PBE+D3(BJ) run on trigonal WSSe in P-3m1, ordering with P-3m1 symmetry, 0% of pairs unlike finished: configurational energy (P-6m2 ordering taken as zero) = 0.068 meV atom⁻¹
AM05 run on Ni4SeTe3 in P-3m1, P-3m1 order with 25% unlike pairs finished: configurational energy (P-6m2 ordering taken as zero) = 3.691 meV atom⁻¹
PBE+D3(BJ) run on trigonal MoSSe in P3m1 finished: configurational energy (P-6m2 ordering taken as zero) = -2.574 meV atom⁻¹
LDA run on orthorhombic ordered Hf0.5Zr0.5N in Fdd2 (remark: doubtful: it includes the strain energy of another functional's geometry) finished: configurational energy (P-6m2 ordering taken as zero) = 0.563 meV atom⁻¹
PBE run on hexagonal GeHfO4 in P63mc, ordering with P3m1 symmetry, 100% of pairs unlike (remark: doubtful: it includes the strain energy of another functional's geometry) finished: configurational energy (P-6m2 ordering taken as zero) = -23.70 meV atom⁻¹
SevenNet-l3i5 (machine-learned potential) run on trigonal ZrWAlC in P-3m1, ordering with P3m1 symmetry, 0% of pairs unlike finished: configurational energy (P-6m2 ordering taken as zero) = 52.30 meV atom⁻¹
vdW-DF-cx run on NbVN2 in Pmma (remark: doubtful: it includes the strain energy of another functional's geometry) finished: configurational energy (P-6m2 ordering taken as zero) = -13.97 meV atom⁻¹
LDA run on trigonal ordered MoS0.5Se1.5 in P-3m1, ordering with P-3m1 symmetry, 5% of pairs unlike (remark: doubtful: it includes the strain energy of another functional's geometry) finished: configurational energy (P-6m2 ordering taken as zero) = -1.393 meV atom⁻¹